Computed values

Task: estimate the WC result for cubic B1 Co6 Ti2 in Fm-3m.
Answer: electronic density of states near the Fermi level (within about 0.2 eV) 0.837 states/eV per atom, degree of spin polarisation around EF 10.58 % and highest spin magnetic moment among all atomic sites 0.198 μ_B

Task: estimate the LDA result for Sc2MnCdC in P4/mmm (on the lattice of Sc2MnAuC) (remark: doubtful).
Answer: electronic density of states near the Fermi level (within about 0.2 eV) 0.621 states/eV per atom

Task: estimate the GGA-PBEsol result for hexagonal Ag1 Ga1 Ti1 in P63/mmc.
Answer: electronic density of states near the Fermi level (within about 0.2 eV) 0.894 states/eV per atom

Q: What does GGA-PBEsol give for tetragonal Ge1 In5 S4 in I4/m?
A: The electronic density of states near the Fermi level (within about 0.2 eV) is 0.260 states/eV per atom.

Task: estimate the r²SCAN result for orthorhombic Fe3 Ge1 N1 in Cmcm.
Answer: electronic density of states near the Fermi level (within about 0.2 eV) 0.611 states/eV per atom, degree of spin polarisation around EF -47.33 % and highest spin magnetic moment among all atomic sites 2.159 μ_B

Task: estimate the OFR2 result for tetragonal Cu1 Ge1 Zr1 in I4/mmm.
Answer: electronic density of states near the Fermi level (within about 0.2 eV) 0.302 states/eV per atom

Q: What does LDA give for tetragonal Fe1 Ge2 Sc2 Zn4 in I4/mmm (at the lattice parameters of Sc2FeAl4Ge2)?
A: The electronic density of states near the Fermi level (within about 0.2 eV) is 0.636 states/eV per atom, the degree of spin polarisation around EF is -39.47 % and the highest spin magnetic moment among all atomic sites is 1.931 μ_B.

Task: estimate the optB88-vdW result for hexagonal Al1 C2 Ge1 Mo4 in P-6m2 (biaxially strained by -2.4% in the (10-10) plane).
Answer: electronic density of states near the Fermi level (within about 0.2 eV) 0.558 states/eV per atom

Task: estimate the SOGGA result for HfFeH in Pmma.
Answer: electronic density of states near the Fermi level (within about 0.2 eV) 0.429 states/eV per atom, degree of spin polarisation around EF 36.78 %, highest spin magnetic moment among all atomic sites 1.119 μ_B, magnetocrystalline anisotropy K per atom (K > 0 for an easy axis) -0.025 meV/atom, MAE density (easy axis if positive) -0.364 MJ/m³ and orbital contribution to the magnetic moment of the most magnetic element 0.039 μ_B

Task: estimate the vdW-DF result for LaNiRuAl2 in P4/nmm.
Answer: electronic density of states near the Fermi level (within about 0.2 eV) 0.751 states/eV per atom

Q: What does optB88-vdW give for Zr2IrRu3 in R-3m (-0.75% biaxial strain in the (0001) plane) (remark: doubtful: the average over energy may be far from the value at the Fermi level itself, and can even change the other way)?
A: The electronic density of states near the Fermi level (within about 0.2 eV) is 1.106 states/eV per atom.

Task: estimate the WC result for hexagonal Cu1 Ge2 Mg4 Pd1 in P-6m2.
Answer: electronic density of states near the Fermi level (within about 0.2 eV) 0.345 states/eV per atom

Task: estimate the HSE result for Mo2Al3 in I4/mmm (at 6 GPa).
Answer: electronic density of states near the Fermi level (within about 0.2 eV) 0.312 states/eV per atom

Q: What does GGA-PBEsol give for hexagonal Al2 C2 Mo1 in P-6m2?
A: The electronic density of states near the Fermi level (within about 0.2 eV) is 0.432 states/eV per atom.

Task: estimate the WC result for tetragonal Co3 Mn2 Ni1 Pd2 in P-4m2.
Answer: electronic density of states near the Fermi level (within about 0.2 eV) 1.576 states/eV per atom, degree of spin polarisation around EF -12.72 % and highest spin magnetic moment among all atomic sites 2.901 μ_B

Task: estimate the r²SCAN result for tetragonal Au1 Ba5 Zn4 in P4/mmm (+1.5% [100] uniaxial strain, lateral dimensions fixed).
Answer: electronic density of states near the Fermi level (within about 0.2 eV) 0.878 states/eV per atom, strain energy 1.167 meV/atom and stress along the uniaxial loading direction (positive for tension) 0.642 GPa

Task: estimate the r²SCAN result for orthorhombic Ag5 Si1 in Amm2 (+2% [100] uniaxial strain).
Answer: electronic density of states near the Fermi level (within about 0.2 eV) 0.292 states/eV per atom, strain energy 1.483 meV/atom and stress along the uniaxial loading direction (positive for tension) 1.518 GPa

Task: estimate the GGA-PBEsol result for tetragonal C1 Ge1 Pb1 in I-4m2.
Answer: electronic density of states near the Fermi level (within about 0.2 eV) 0.536 states/eV per atom

Task: estimate the r²SCAN result for tetragonal Cu5 Nb3 in P4/mmm.
Answer: electronic density of states near the Fermi level (within about 0.2 eV) 0.747 states/eV per atom

Q: What does LDA give for monoclinic Ge1 Sb1 Te3 in P21/m (+2.25% shear, axes [010] and [100]) (remark: doubtful)?
A: The electronic density of states near the Fermi level (within about 0.2 eV) is 0.572 states/eV per atom.

Q: What does r²SCAN give for tetragonal TaRu (biaxially strained by +0.5% in the (100) plane)?
A: The electronic density of states near the Fermi level (within about 0.2 eV) is 0.932 states/eV per atom, the average Fermi velocity is 5.081 10⁵ m/s, the strain energy is 0.950 meV/atom and the mean in-plane normal stress in the tension-positive convention is 2.092 GPa.

Task: estimate the GGA-PBEsol result for monoclinic C1 Ge4 Sn1 in Cm (-1.5% [001] uniaxial strain).
Answer: electronic density of states near the Fermi level (within about 0.2 eV) 0.097 states/eV per atom, strain energy 1.354 meV/atom and stress along the uniaxial loading direction (positive for tension) -1.387 GPa

Q: What does HSE give for bcc copper?
A: The electronic density of states near the Fermi level (within about 0.2 eV) is 0.245 states/eV per atom, the average Fermi velocity is 14.03 10⁵ m/s and the total energy with respect to the face-centered cubic phase is 46.37 meV/atom.

Q: What does GGA-PBEsol give for orthorhombic Au1 Cu5 Sn2 in Amm2 (biaxially strained by -2.25% in the (001) plane)?
A: The electronic density of states near the Fermi level (within about 0.2 eV) is 0.253 states/eV per atom, the strain energy is 6.989 meV/atom and the mean in-plane normal stress in the tension-positive convention is -3.358 GPa.